Computed values

Zn3MgTeS2Se (Amm2) | optB88-vdW | orientationally averaged effective hole mass (harmonic average): 0.387 m_0 | mixing energy relative to MgZn3S3Se and MgZn3Te3Se in the Amm2 structure: 57.00 meV/atom